Calculated properties

According to G0W0@ωB97X-D3(BJ)//ωB97X-D3(BJ), gaseous Hdmamp (name: 1-dimethylamino-2-methyl-2-propanol) (remark: not checked against measurements) has a binding energy of occupied level 15, counted from the highest, with levels of like energy grouped of 22.6 eV, a binding energy of occupied level 16, counted from the highest, with levels of like energy grouped of 23.1 eV, a binding energy of occupied level 17, counted from the highest, with levels of like energy grouped of 24.9 eV, a binding energy of occupied level 18, counted from the highest, with levels of like energy grouped of 28.6 eV and a binding energy of occupied level 19, counted from the highest, with levels of like energy grouped of 31.3 eV.